Calculated properties

formula	space group	functional	remark	E$_{mix}$ (ref. MgZnO$_2$ and MgZnSe$_2$, both P$\bar{6}$m2) [meV per atom]
Mg$_3$Zn$_3$Se$_4$O$_2$	R32, rhombohedral	PBEsol+D3	doubtful: the cell and its end members may not have kept one structure	326.4
Mg$_3$Zn$_3$Se$_5$O	R32, rhombohedral	PBEsol	doubtful: the cell and its end members may not have kept one structure	116.1